Computed values

We ran HSE06 on Cd2MgO6Te (P21/c) and found that its Eg (HSE06) is 3.35 eV.
When ClO2Os (P4/mmm) is calculated with HSE06, the Eg (HSE06) is 0.00 eV.
We ran HSE06 on AgFRaTe (P4/nmm) and found that its Eg (HSE06) is 2.21 eV.
When Al2CaSi2 (P-3m1) is calculated with HSE06, the Eg (HSE06) is 0.00 eV. In experiments on it, the band gap is 0 eV (Al2CaSi2 type, a metal, no gap).
We ran HSE06 on Se2SnSr (C2/c) and found that its Eg (HSE06) is 1.12 eV.